LAK run on SrHfZn2Cd2Sb4 (P2/m) (remark: doubtful: it includes the strain energy of another functional's geometry) finished: enthalpy of mixing ΔH_mix from the P2/m end members SrHfZn4Sb4 and SrHfCd4Sb4 = 3.819 meV per atom